r²SCAN + transition-state theory predicts that interstitial hydrogen in low-density amorphous InGaZnO4 (5.53 g/cm³) (168-atom sample no. 5) (remark: a learned potential made the glass; the activation energy is too high, to judge by measurements) has a log10 of the defect's diffusivity in cm²/s (at 100 °C, Fermi level at the conduction band minimum, with trapping at charge -1) of -20.8, a log10 of the defect's diffusivity in cm²/s (at 200 °C, Fermi level at the conduction band minimum, with trapping at charge -1) of -16.8, a log10 of the defect's diffusivity in cm²/s (at 300 °C, Fermi level at the conduction band minimum, with trapping at charge -1) of -14.2 and a log10 of the defect's diffusivity in cm²/s (at 400 °C, Fermi level at the conduction band minimum, with trapping at charge -1) of -12.3.